Calculated properties

a zinc telluride (110)/cubic gallium nitride (110) junction was studied in r2SCAN+rVV10 with HSE06 band edges, where its valence-band edge of ZnTe above that of GaN equals 1.34 eV and its conduction-band edge of ZnTe above that of GaN equals 0.374 eV.